{"formula": "Pd5Bi", "sg": "Cmme", "xc": "WC", "remark": "doubtful: it includes the strain energy of another functional's geometry", "formation energy [eV per atom]": -0.19}
{"formula": "tetragonal perovskite BTO", "xc": "GGA-PBEsol", "lattice constant a [Å]": 3.959, "lattice constant c [Å]": 4.036, "density [g/cm³]": 6.120, "mean distance to the nearest neighbour [Å]": 2.089, "experiment": "a = 3.99, c = 4.03 Å (tetragonal perovskite), density 6.02 g/cm³ (300 K)"}
{"formula": "AgCo2AlTe4", "sg": "I-42m", "xc": "r²SCAN+rVV10", "remark": "not the ground state; doubtful", "density of states within about 0.2 eV of the Fermi level [states/eV per atom]": 0.809}
{"formula": "Mn3Pt5", "sg": "P4/mmm", "xc": "PET-OMat-S (machine-learned potential)", "remark": "not the ground state; without LO-TO splitting", "highest zone-center phonon [cm⁻¹]": 247}
{"formula": "SrLi6F8", "sg": "R-3", "xc": "GGA-PBEsol", "formation energy [eV per atom]": -3.09}
{"formula": "Ni2AuAl4", "sg": "R-3m", "xc": "r2SCAN meta-GGA", "volume [Å³ per atom]": 15.6}
{"formula": "Sr2Pt4Si3", "sg": "I-4m2", "case": "-1% biaxial strain in the (100) plane", "xc": "r²SCAN-L", "density of states within about 0.2 eV of the Fermi level [states/eV per atom]": 0.603}
{"formula": "magnesium gallium selenide (MgGa2Se4)", "sg": "P-42m", "case": "at the lattice parameters of MgIn2Se4", "xc": "r2SCAN meta-GGA", "remark": "doubtful", "hole mass (harmonic mean over directions) [m_e]": 0.602}
{"formula": "BaTiS4", "sg": "C2/c", "case": "(100)-plane biaxial strain: +1%", "xc": "WC", "remark": "doubtful", "hole mass (harmonic mean over directions) [m_e]": 1.075}
{"formula": "ordered Ga0.625Al0.375As", "sg": "Cm", "case": "P = 2 GPa", "xc": "optB86b-vdW", "theoretical smallest direct gap [eV]": 0.926}
{"formula": "LaSn2BiO6", "sg": "R-3", "xc": "GGA-PBEsol", "hole mass (harmonic mean over directions) [m_e]": 1.831}
{"formula": "sodium aurate (NaAuO2)", "sg": "Cmcm", "xc": "GGA-PBEsol", "hole mass (harmonic mean over directions) [m_e]": 2.013}